First-principles data

W (Im-3m), ordered alloy with Ru on 1 of 16 W sites, neutral W15Ru cell of symmetry Pm-3m
functional: RPBE
mean lattice parameter ⟨a⟩ (host-cell basis): 3.188 Å